{"formula": "La2Pd4ZnSb3", "sg": "P-4m2", "xc": "r2SCAN", "mean interband ε″ (800–2500 nm)": 28}
{"formula": "YHf2Ir2", "sg": "I4/mmm", "xc": "r2SCAN", "mean interband ε″ (800–2500 nm)": 28}
{"formula": "La3Au4Ge4", "sg": "C2/m", "xc": "r2SCAN", "mean interband ε″ (800–2500 nm)": 29}
{"formula": "LaMgRh", "sg": "Pnma", "xc": "r2SCAN", "mean interband ε″ (800–2500 nm)": 42}
{"formula": "BaMgAu5Si2", "sg": "P4/mmm", "xc": "r2SCAN", "mean interband ε″ (800–2500 nm)": 24}
{"formula": "Y4AuTe2Se", "sg": "P2/m", "xc": "r2SCAN+rVV10", "mean interband ε″ (800–2500 nm)": 20}
{"formula": "Mg2CuGe2", "sg": "C2/m", "xc": "r2SCAN", "mean interband ε″ (800–2500 nm)": 15}
{"formula": "LaPdAu11", "sg": "C2/m", "xc": "r2SCAN", "mean interband ε″ (800–2500 nm)": 49}
{"formula": "CrB-type scandium monosilicide", "xc": "r2SCAN", "mean interband ε″ (800–2500 nm)": 19}
{"formula": "BaIr2BP", "sg": "I4mm", "xc": "r2SCAN", "mean interband ε″ (800–2500 nm)": 16}
{"formula": "Nb2Al3", "sg": "Fdd2", "xc": "r2SCAN", "mean interband ε″ (800–2500 nm)": 31}
{"formula": "Sc4GaAsTe2", "sg": "P2/m", "xc": "r2SCAN", "mean interband ε″ (800–2500 nm)": 19}
{"formula": "Ag3Au8In", "sg": "P2/m", "xc": "r2SCAN", "mean interband ε″ (800–2500 nm)": 23}
{"formula": "BaPtZn2Ge", "sg": "I4mm", "xc": "r2SCAN", "mean interband ε″ (800–2500 nm)": 25}
{"formula": "MgZr2C", "sg": "R-3m", "xc": "r2SCAN", "mean interband ε″ (800–2500 nm)": 29}
{"formula": "YPd14Sn", "sg": "P4/mmm", "xc": "r2SCAN", "mean interband ε″ (800–2500 nm)": 49}
{"formula": "CaPtSn2", "sg": "P21/m", "xc": "r2SCAN", "mean interband ε″ (800–2500 nm)": 24}
{"formula": "Pd2Cu3Au", "sg": "P4/mmm", "xc": "r2SCAN", "mean interband ε″ (800–2500 nm)": 34}
{"formula": "Sc4Zn3Ge", "sg": "R-3m", "xc": "r2SCAN", "mean interband ε″ (800–2500 nm)": 23}
{"formula": "Sc4TiRh5", "sg": "P4/mmm", "xc": "r2SCAN", "mean interband ε″ (800–2500 nm)": 39}
{"formula": "Ti3IrSe8", "sg": "R-3m", "xc": "r2SCAN+rVV10", "mean interband ε″ (800–2500 nm)": 9.8}
{"formula": "Zr2AuGa3", "sg": "Cm", "xc": "r2SCAN", "mean interband ε″ (800–2500 nm)": 34}
{"formula": "Zr4AlSn", "sg": "I422", "xc": "r2SCAN", "mean interband ε″ (800–2500 nm)": 30}
{"formula": "Y4Sb2AsSe", "sg": "P2/m", "xc": "r2SCAN+rVV10", "mean interband ε″ (800–2500 nm)": 2.4}
{"formula": "Y2SnSb", "sg": "Cmcm", "xc": "r2SCAN+rVV10", "mean interband ε″ (800–2500 nm)": 15}
{"formula": "Zr9Ni2P4", "sg": "P4/mbm", "xc": "r2SCAN", "mean interband ε″ (800–2500 nm)": 37}
{"formula": "LaYCu2Bi4", "sg": "P4mm", "xc": "r2SCAN+rVV10", "mean interband ε″ (800–2500 nm)": 20}
{"formula": "Au2SnTe3", "sg": "Imm2", "xc": "r2SCAN+rVV10", "mean interband ε″ (800–2500 nm)": 14}
{"formula": "TmTe2", "sg": "P4/nmm", "xc": "r2SCAN+rVV10", "mean interband ε″ (800–2500 nm)": 1.9}
{"formula": "YHfTiIr2", "sg": "I-4m2", "xc": "r2SCAN", "mean interband ε″ (800–2500 nm)": 28}
{"formula": "Rh2ZnGa2", "sg": "P4/mbm", "xc": "r2SCAN", "mean interband ε″ (800–2500 nm)": 19}
{"formula": "HfTi2C", "sg": "R-3m", "xc": "r2SCAN", "mean interband ε″ (800–2500 nm)": 36}